DFT results

monoclinic Cr₂F₅ [C2/c, No. 15]
functional: r2SCAN+U
remark: without scattering by spins
lattice thermal conductivity along a at 300 K by the Boltzmann equation in r2SCAN+U: 2.23 W/(m K)
lattice thermal conductivity along b at 300 K by the Boltzmann equation in r2SCAN+U: 4.51 W/(m K)
lattice thermal conductivity along c at 300 K by the Boltzmann equation in r2SCAN+U: 4.68 W/(m K)
lattice thermal conductivity in its best direction at 300 K by the Boltzmann equation in r2SCAN+U: 5.16 W/(m K)
mean lattice thermal conductivity with one isotope of each element at 300 K by the Boltzmann equation in r2SCAN+U: 3.95 W/(m K)